{"formula": "orthorhombic Ba₂V₂TeO₁₀", "sg": "Pbca", "xc": "r2SCAN", "absolute value of the nuclear quadrupole coupling constant of vanadium [MHz]": 5.12, "highest V NQR frequency [MHz]": 1.02, "Vzz(Te) [×10²¹ V/m²]": -14.9, "asymmetry parameter of the electric field gradient at Te": 0.35}
{"formula": "monoclinic BaYBr₅", "sg": "C2/c", "xc": "r²SCAN+rVV10", "electron effective mass along c [m0]": 0.82, "electron effective mass me* along the b direction [m0]": 4.5, "conduction-band effective mass along the bc-plane normal [m0]": 9.6}